Calculated properties

RhRu3 (No. 63), (001)-oriented surface, 4.3 Å film
functional: PBE
work function: 5.02 eV

Zr3Si2, (100)-oriented film, about 11 Å thick
functional: r2SCAN
work function: 3.52 eV